Computed values

According to HISS, a Si vacancy with added H near the interface of pseudomorphic Si0.5Ge0.5 on Si(001) (3.4 Å into the Si from interface 1) (remark: one site in one model; the defect moves or rebonds away from this site; not checked against measurements) has an energy required to remove the H atom to a free neutral atom at fixed defect charge -1 of 3.15 eV and a H removal energy referenced to the free atom at EF = (Ec + Ev)/2 of Si0.5Ge0.5 (positive if bound) of 3.25 eV. At the PBEsol (partly with r2SCAN force constants) + T-matrix level, interstitial Fe in corundum (Al2O3) (neutral defect with 2 unpaired electrons) (remark: not checked against measurements; leaves out scattering by the defect's spin or reorientation) shows a lowest resonance frequency of phonon scattering from scattering phase shifts, sharp and broad resonances alike of 2.9 THz. At the PBEsol ΔSCF on r2SCAN+rVV10 geometries level, a surface O atom (bonded to 3 Hf; 3.9 Å below the adsorbate-free surface's top heavy atom) beside reacted WCl6 (split into Cl5W (on Hf and O) and Cl (on Hf)) on OH-terminated amorphous HfO2 (6.7 OH nm⁻²) (surface concentration Γ = 0.84 nm⁻²) (remark: its lab check passed, but had no case like this; one small patch, and a learned potential made the glass; other products may be lower) shows an O 1s core ionization energy (relative to the vacuum level of the surface with no adsorbate, calibrated using one experimental peak) of 534.29 eV and an O 1s relative binding energy (substrate line set to zero) of -0.22 eV. According to HSE06 on r2SCAN geometries, an O atom (bonded to 1 In, 1 Ga and 1 Zn; to 2 In, 1 Ga and 1 Zn without the defect; 2.87 Å from the defect) at an O vacancy holding one H (charge +1; as H on metal; the missing O was bonded to 2 In and 2 Zn; nearest metals In at 1.8 Å, In at 2.1 Å, Zn at 2.4 Å, Zn at 2.7 Å and Zn at 2.9 Å) in amorphous In-Ga-Zn-O (In:Ga:Zn = 5:1:6) (remark: such values missed their lab check; a learned potential made the glass; includes a lasting rearrangement of the glass) has a C_Q(¹⁷O) of 4.91 MHz. At the hybrid DFT (HSE06) level, an added F atom (bonded to 3 Hf at 2.17 to 2.37 Å; 1.8 Å into the amorphous HfO2 from the interface) at an O vacancy with added F (charge +1; 1.8 Å into the amorphous HfO2 from the interface) in a stack of amorphous InGaZn4O7 capped with amorphous HfO2 (remark: one small model of the interface) shows a net charge on F from ground-state IAO population analysis of -0.48 e. At the r2SCAN+rVV10 level, the reaction H2(g) + CH3* → H* + CH4(g) (exchange with a surface group; the molecule's H atom bonds to the surface group's C atom, and the rest of the molecule stays on the surface) at a surface Ga atom on otherwise clean c(4×4)α-reconstructed GaAs(001) (adjacent As capped with H, central dimer of the block, 1.28 nm² supercell) shows a zero-point vibrational energy (ZPVE) correction to the TS energy, relative to the separated reactants of 0.05 eV. According to PBEsol on rescaled r2SCAN geometries, a freestanding (010) thin film (t = 1.24 nm) of TiSi2 (space group Fddd) (shortest axis: a, longest axis: c, atomic layers: 18, termination: Si on both faces (cut 0.72 Å above the next Ti layer), top-face adsorbate: ordered Cl, coverage: 4.9 atoms/nm²) has a density of states at the Fermi energy per conductor atom of 0.413 states/(eV atom). According to hybrid DFT (HSE06), GaN (wurtzite), Fe content 16.7% of cation sites (0 GPa, Ga40Fe8N48 quasirandom supercell, single configuration) (remark: not checked against measurements; an electronic state is unsure) has a unit-cell dimension a of 3.196 angstrom and a lattice constant c of 5.183 angstrom. According to PBE0-D3(BJ) on r2SCAN+rVV10 geometries, the reaction Si-OH + H2S → Si-SH + H2O of one molecule with one Si-OH bond in non-crystalline SiO2 with 1 mol of OH per 6 mol of Si (simulation cell Si36O75H6) (attack at Si in 4-fold O coordination, leaving O attached to 1 H and 1 Si with a bond angle of 125°, at one 1.61 Å bond selected for a low-energy TS) (remark: not checked against measurements; the glass is a bond-switching model) has a reactant complex energy with respect to the isolated molecule and the empty glass of -0.43 eV. According to DFT-PBEsol, 60° dislocations with b = 1/2⟨110⟩ in Ag (space group Fm-3m) (Burgers vector b = 1/2⟨110⟩, line direction ξ = ⟨110⟩, glide on (111), dipole supercell, d_core–core = 25 Å) (remark: not checked against measurements; includes a splitting whose width the cell sets) has an Ec at r0 = b of 0.061 eV/Å. According to PBEsol on HSE06 geometries, Li substituting for Ga complexed with P substituting for N in wurtzite GaN (charge +1, spin 1/2, about C1 symmetry, nucleus: Ga with 4 N at 1.92 to 2.00 Å, 3.03 Å from the atom with the most spin) (remark: this charge is never the stable one; the isotropic part lacks core polarization) has a Fermi contact term for ⁶⁹Ga of 12.5 MHz and an axial hyperfine coupling constant b of ⁶⁹Ga (with A∥ = a + 2b) of 1.20 MHz. At the PW6B95-D3(BJ)//ωB97X-D3(BJ) level, gaseous Ni(CH3CH(CH3)O)(tmeda)Cl (tmeda: tetramethylethylenediamine) shows a singlet energy relative to the triplet of 33.3 kJ/mol.